Calculated properties

Si-Si bond-breaking attack of NH2O⁻(aq) on the SiF3-SiH3 cluster model of silicon, 3 extra explicit H2O, [etchant] = 1 M, associative pathway / r2SCAN-D4/SMD//B3LYP-D4 (remark: this method missed its lab check) / reactant-complex free energy at 25 °C, referenced to the free reactants 35.8 kJ mol⁻¹ / Gibbs energy change from the separated reactants to the first intermediate (adduct) at 25 °C -38.2 kJ mol⁻¹ / relative Gibbs energy of TS2 (Si-O formation and H transfer, 25 °C, separated reactants = 0) -17.4 kJ mol⁻¹ / relative free energy at 25 °C of the adduct formed as the second intermediate, with the sum of the isolated reactants set to zero -60.1 kJ mol⁻¹ / relative Gibbs energy of TS3 (Si-N scission, 25 °C, separated reactants = 0) -37.5 kJ mol⁻¹ / ΔG(INT3, adduct) vs. separated reactants at 25 °C -76.1 kJ mol⁻¹
scission by HF(aq) with HCl(aq) of the Si–N bond in the Si(NH2)(OH)2-NHSiH3 cluster model of SiN_x, with 3 extra water molecules treated explicitly, 1 mol L⁻¹ preassembled etchant, via an associative pathway / ωB97M-V/SMD//B3LYP-D4 (remark: this method missed its lab check) / reactant-complex free energy at 25 °C, referenced to the free reactants -32.7 kJ mol⁻¹ / Gibbs free energy of the first transition state (Si-F bond formation and H transfer) relative to the separated reactants at 25 °C -19.7 kJ mol⁻¹ / Gibbs energy change from the separated reactants to the first intermediate (adduct) at 25 °C -51.5 kJ mol⁻¹ / relative free energy at 25 °C of the adduct formed as the second intermediate, with the sum of the isolated reactants set to zero -87.5 kJ mol⁻¹ / free energy of the product complex with respect to the isolated reactants at 25 °C -113.0 kJ mol⁻¹
the aqueous cleavage of the Si-N bond of Si(OH)3-NHSi(NH2)3 (a cluster model of silicon nitride) by water, 3 further explicit waters, in pure water, associative path / ωB97M-V/SMD//B3LYP-D4 (remark: this method missed its lab check) / reactant-complex free energy at 25 °C, referenced to the free reactants 3.3 kJ mol⁻¹ / Gibbs free energy of the first transition state (Si-O bond formation and H transfer) relative to the separated reactants at 25 °C 67.3 kJ mol⁻¹ / Gibbs energy change from the separated reactants to the first intermediate (adduct) at 25 °C 40.3 kJ mol⁻¹ / G_rel of the 2nd TS (H transfer, 25 °C, reference: reactants at infinite separation) 79.1 kJ mol⁻¹ / relative free energy at 25 °C of the adduct formed as the second intermediate, with the sum of the isolated reactants set to zero 22.0 kJ mol⁻¹ / relative Gibbs energy of TS3 (Si-N scission, 25 °C, separated reactants = 0) 23.0 kJ mol⁻¹
HF attack on a Si(OH)3-OSi(OH)3 cluster representing SiO2 with Si–O bond rupture in aqueous medium, 1 further explicit water, etchant at 1 mol/L, associative path / r2SCAN-D4/SMD//B3LYP-D4 (remark: this method missed its lab check) / reactant-complex free energy at 25 °C, referenced to the free reactants 13.4 kJ mol⁻¹ / Gibbs free energy of the first transition state (Si-F bond formation and H transfer) relative to the separated reactants at 25 °C 57.6 kJ mol⁻¹ / Gibbs energy change from the separated reactants to the first intermediate (adduct) at 25 °C 26.1 kJ mol⁻¹ / G_rel of the 2nd TS (H transfer, 25 °C, reference: reactants at infinite separation) 26.6 kJ mol⁻¹ / relative free energy at 25 °C of the adduct formed as the second intermediate, with the sum of the isolated reactants set to zero 17.8 kJ mol⁻¹ / free energy of the third transition state (2 hydrogen transfers) relative to the isolated reactants at 25 °C 49.2 kJ mol⁻¹
H3PO4-promoted Si–N hydrolysis of the silicon nitride model cluster Si(OH)2F-NHSiH3 in water, 3 extra explicit H2O, [etchant] = 1 M, associative pathway / r2SCAN-D4/SMD//B3LYP-D4 (remark: this method missed its lab check) / reactant-complex free energy at 25 °C, referenced to the free reactants 6.2 kJ mol⁻¹
the aqueous cleavage of the Al-N bond of AlCl2(H2O)-NH2 (a cluster model of AlN) by OH⁻, 3 further explicit waters, etchant at 1 mol/L, hydrolysis / DLPNO-CCSD(T)/CBS//B3LYP-D4 plus ωB97M-V/SMD solvation (remark: this method missed its lab check; includes the metal's uptake of water; the metal may hold too few waters) / reactant-complex free energy at 25 °C, referenced to the free reactants -56.6 kJ mol⁻¹ / ΔG_TS relative to the free reactants for Al–N bond scission at 25 °C -29.3 kJ mol⁻¹ / free energy of the product complex with respect to the isolated reactants at 25 °C -54.6 kJ mol⁻¹
aqueous cleavage of the Si-O bond of Si(OH)F2-OH by HO2⁻ (keeping its O-O bond), 3 extra explicit H2O, [etchant] = 1 M, associative pathway / r2SCAN-D4/SMD//B3LYP-D4 (remark: this method missed its lab check) / reactant-complex free energy at 25 °C, referenced to the free reactants -37.6 kJ mol⁻¹ / free energy of the Si–O bond-forming transition state TS1 relative to the isolated reactants at 25 °C 0.8 kJ mol⁻¹ / Gibbs free energy change for forming the intermediate adduct from the separated reactants at 25 °C -37.2 kJ mol⁻¹ / relative Gibbs energy of TS2 (Si-O cleavage and H transfer, 25 °C, separated reactants = 0) 31.3 kJ mol⁻¹ / free energy of the product complex with respect to the isolated reactants at 25 °C -14.3 kJ mol⁻¹
aqueous cleavage of the Si-N bond of Si(SiH3)2(NH2)-NHSiH3 (a cluster model of silicon-rich nitride) by F⁻, 3 extra explicit H2O, [etchant] = 1 M, associative pathway / PBE0-D3(BJ)/SMD//B3LYP-D4 (remark: this method missed its lab check) / reactant-complex free energy at 25 °C, referenced to the free reactants 24.0 kJ mol⁻¹ / free energy of the Si–F bond-forming transition state TS1 relative to the isolated reactants at 25 °C 42.4 kJ mol⁻¹ / Gibbs energy change from the separated reactants to the first intermediate (adduct) at 25 °C 37.2 kJ mol⁻¹ / G_rel of the 2nd TS (H transfer, 25 °C, reference: reactants at infinite separation) 68.1 kJ mol⁻¹ / relative free energy at 25 °C of the adduct formed as the second intermediate, with the sum of the isolated reactants set to zero 72.8 kJ mol⁻¹ / free energy of the product complex with respect to the isolated reactants at 25 °C 22.1 kJ mol⁻¹
the aqueous cleavage of the Si-H bond of Si(SiH3)3-H (a cluster model of silicon) by F⁻, 4 further explicit waters, etchant at 1 mol/L, associative path / r2SCAN-D4/SMD//B3LYP-D4 (remark: this method missed its lab check) / reactant-complex free energy at 25 °C, referenced to the free reactants 27.5 kJ mol⁻¹ / free energy of the Si–F bond-forming transition state TS1 relative to the isolated reactants at 25 °C 62.5 kJ mol⁻¹ / Gibbs free energy change for forming the intermediate adduct from the separated reactants at 25 °C 56.5 kJ mol⁻¹ / ΔG‡ of TS2 (Si–H scission with H transfer, 25 °C) measured from the separated reactants 114.0 kJ mol⁻¹ / free energy of the product complex with respect to the isolated reactants at 25 °C 7.1 kJ mol⁻¹
H3O⁺-assisted cleavage of the Ge-H bond of GeH3-H by HF in aqueous solution, adduct-free direct pathway, 1 M etchant as a preformed complex, 3 added explicit waters / r2SCAN-D4/SMD//B3LYP-D4 (remark: this method missed its lab check) / reactant-complex free energy at 25 °C, referenced to the free reactants 26.6 kJ mol⁻¹ / ΔG_TS relative to the free reactants at 25 °C (Ge–F formed, Ge–H broken, 3 H transferred) 119.9 kJ mol⁻¹ / free energy of the product complex with respect to the isolated reactants at 25 °C 14.6 kJ mol⁻¹
splitting of the Si–O linkage of Si(OH)3-OSi(NH2)3 (a molecular model of silicon oxynitride) by HF acting with the H3O⁺ cation in aqueous media, with 3 extra water molecules treated explicitly, 1 mol L⁻¹ preassembled etchant, via an associative pathway / ωB97M-V/SMD//B3LYP-D4 (remark: this method missed its lab check) / reactant-complex free energy at 25 °C, referenced to the free reactants -35.0 kJ mol⁻¹ / free energy of the Si–F bond-forming transition state TS1 relative to the isolated reactants at 25 °C -5.1 kJ mol⁻¹ / Gibbs free energy change for forming the intermediate adduct from the separated reactants at 25 °C -37.3 kJ mol⁻¹ / relative Gibbs energy of TS2 (Si-O cleavage and H transfer, 25 °C, separated reactants = 0) -12.0 kJ mol⁻¹ / free energy of the product complex with respect to the isolated reactants at 25 °C -48.0 kJ mol⁻¹
the aqueous cleavage of the Si-O bond of Si(OSiH3)(CH3)2-OSiH3 (a cluster model of a low-k organosilicate) by H3PO4 with H3O⁺, 3 further explicit waters, etchant at 1 mol/L, its parts already together, associative path / LC-ωPBE-D3(BJ)/SMD//B3LYP-D4 (remark: this method missed its lab check) / reactant-complex free energy at 25 °C, referenced to the free reactants 24.1 kJ mol⁻¹ / Gibbs free energy of the first transition state (Si-O bond formation and H transfer) relative to the separated reactants at 25 °C 79.5 kJ mol⁻¹ / Gibbs free energy change for forming the intermediate adduct from the separated reactants at 25 °C 69.0 kJ mol⁻¹ / relative Gibbs energy of TS2 (Si-O cleavage and H transfer, 25 °C, separated reactants = 0) 70.8 kJ mol⁻¹ / free energy of the product complex with respect to the isolated reactants at 25 °C 27.3 kJ mol⁻¹